First-principles data

Q: What does PBEsol give for CuNi₂Ti (Pmmn)?
A: The density of states within about 0.2 eV of the Fermi energy is 0.542 states/eV per atom.